{"formula": "BaPt4In", "sg": "F-43m, #216", "case": "V_Ba⁰ defect, 24-atom host supercell", "xc": "DFT-HSE06", "DOS within ~0.4 eV of EF [states/eV per atom]": 0.445}